Calculated properties

crystal	space group	case	functional	remark	result
WMoS2Te2	P3m1	-	PBE+D3(BJ)	-	computed electronic band gap 0.4 eV
Fe4PdPtNi2	P4/mmm	superlattice with 2/2 periodicity	PBEsol	-	volumetric mass density 11.03 g cm⁻³; average nearest-neighbor distance 2.565 Å; a 3.628 Å; lattice constant c 14.69 Å; average distance d_avg from Pd to the 12 nearest atoms 2.574 Å; average distance d_avg from Pt to the 12 nearest atoms 2.578 Å
La2MnCoSi2	P-4m2	-	BLYP	doubtful: it includes the strain energy of another functional's geometry	formation energy from the elements -0.4 eV/atom
Sb2SeTe2	-	two-dimensional (2D) nanosheet	PBE+D3(BJ)	-	a 4.157 Å; average nearest-neighbor distance 2.947 Å; geometric thickness (center to center of the outermost atoms) 7.289 Å
Ag2InGaSe4	P2221	2 + 2 superlattice	SevenNet-0 (machine-learned potential)	-	bulk elastic modulus 44 GPa
Co2NiPdSi3Ge	Pm	superlattice with 2/2 periodicity	PBEsol	-	DOS within ~0.4 eV of E_F 0.384 states/eV per atom
CdMg3Se2S2	Pm	2 + 2 superlattice	r2SCAN	-	cell volume per atom 25 Å³/atom
Ga2AsP	P-4m2	2 + 2 superlattice	PET-OMat-S+D3(BJ) (machine-learned potential)	-	Θ_D (elastic) 360.7 K
ordered Al0.5Ga0.5N	P3m1	superlattice with 2/2 periodicity	PBE0@PBE	-	computed electronic band gap 4.8 eV
bismuth antimonide (BiSb)	P2_1/m	superlattice with 4/4 periodicity	PBE	-	computed electronic band gap 0.0 eV
strontium digallide (SrGa2)	I4_1/amd	-	PET-OMat-S (machine-learned potential)	-	formation energy from the elements -0.5 eV/atom
Cd2MnNiO4	P3m1	superlattice with 1/1 periodicity	PBE	not the ground state	net magnetic moment μ 0.8 μB/atom
ordered In0.5Ga0.5Se	-	two-dimensional (2D) nanosheet	r2SCAN+rVV10	doubtful	conduction band minimum below the vacuum level 4.4 eV
bismuth scandate (BiScO3)	P6_3/mmc	-	PBEsol	doubtful: it includes the strain energy of another functional's geometry	formation energy from the elements -2.4 eV/atom
Hg2MgZnS4	P3m1	superlattice with 1/1 periodicity	LDA	-	computed electronic band gap 0.5 eV
lithium monoboride (LiB)	P6_3/mmc	-	WC	-	DOS within ~0.4 eV of E_F 0.131 states/eV per atom